DFT results

rhombohedral AlIn₄As₄Sb [R3m], +2.25% shear strain between [1-100] and [11-20] by PET-MAD-S 1.6+D3(BJ) (machine-learned potential) → strain-induced change in total energy 1.131 meV atom⁻¹, shear stress 0.593 GPa
trigonal Ga₂Au₂CaSr [P3̄m1], +0.75% uniaxial strain along [1-100] by SevenNet-0 (machine-learned potential) → strain-induced change in total energy 0.221 meV atom⁻¹, uniaxial stress σ (positive in tension) 0.396 GPa
Cd2MgHg2ZnS6 [Cm], -3% biaxial strain in the (001) plane, other dimensions held by PET-OMAD-S (machine-learned potential) → strain-induced change in total energy 18.74 meV atom⁻¹, mean in-plane stress σ∥ (positive = tensile) -4.528 GPa
trigonal Al₆P₂AsSb₃ [P3m1], +1.5% biaxial strain in the (11-20) plane by DFT (r2SCAN) → strain-induced change in total energy 4.996 meV atom⁻¹, mean in-plane stress σ∥ (positive = tensile) 2.092 GPa
tetragonal Si₇C [P4̄m2], -2.4% biaxial strain in the (110) plane, other dimensions held by Tersoff (force field) → strain-induced change in total energy 17.43 meV atom⁻¹, mean in-plane stress σ∥ (positive = tensile) -7.138 GPa
rhombohedral GaInN₂ [R3̄m], +0.8% biaxial strain in the (10-10) plane by DFT (PBEsol) → strain-induced change in total energy 1.208 meV atom⁻¹, mean in-plane stress σ∥ (positive = tensile) 2.612 GPa
trigonal Si₇Ge₉ [P3m1], +0.8% uniaxial strain along [0001] by DFT (LDA) → strain-induced change in total energy 0.791 meV atom⁻¹, uniaxial stress σ (positive in tension) 1.522 GPa
Sr2AgAuO4 [C2/m], +1% biaxial strain in the (100) plane, other dimensions held by DFT (r2SCAN) → strain-induced change in total energy 1.832 meV atom⁻¹, mean in-plane stress σ∥ (positive = tensile) 1.847 GPa
trigonal Bi₂STeCl₂ [P3m1], -1% uniaxial strain along [0001] by r2SCAN+D3(BJ)-ATM → strain-induced change in total energy 0.179 meV atom⁻¹, uniaxial stress σ (positive in tension) -0.182 GPa
rhombohedral GaIn₄P₃As₂ [R3m], +1.5% uniaxial strain along [11-20] by GFN1-xTB (tight binding) → strain-induced change in total energy 0.979 meV atom⁻¹, uniaxial stress σ (positive in tension) 0.845 GPa
Zr3Ti3Ge2As [P-62m], +2% biaxial strain in the (0001) plane by r2SCAN+D3(BJ) (remark: doubtful) → strain-induced change in total energy 9.736 meV atom⁻¹
Bi2Sb2S3Te3 [R-3m], +4.5% shear strain between [1-100] and [0001] by HSE06+D3(BJ) → strain-induced change in total energy 6.246 meV atom⁻¹, shear stress 1.663 GPa
ZnTe, +1% uniaxial strain along [111] by LDA+SOC → strain-induced change in total energy 0.724 meV atom⁻¹, uniaxial stress σ (positive in tension) 0.861 GPa
orthorhombic ZnMg₃Se₄ [Amm2], -1% biaxial strain in the (010) plane by CHGNet 0.3.0 (machine-learned potential) → strain-induced change in total energy 0.586 meV atom⁻¹, mean in-plane stress σ∥ (positive = tensile) -0.400 GPa
monoclinic AlGaIn₂Se₄ [C2], +4.5% biaxial strain in the (001) plane, other dimensions held by DFT (LDA) → strain-induced change in total energy 19.30 meV atom⁻¹, mean in-plane stress σ∥ (positive = tensile) 2.421 GPa
rhombohedral In₇P₂As₃Sb₂ [R3m], -2.25% uniaxial strain along [1-100] by DFT (PBEsol) → strain-induced change in total energy 2.755 meV atom⁻¹, uniaxial stress σ (positive in tension) -1.418 GPa